DFT results

compound; space group; system; functional; closest C-Si contact [Å]; distance from C to the nearest ideal W lattice site (vacant) [Å]
WSi₂; I4/mmm; C at a vacancy trap on the W sublattice, C coordinated by 5 Si; DFT (r2SCAN); 1.78; 1.18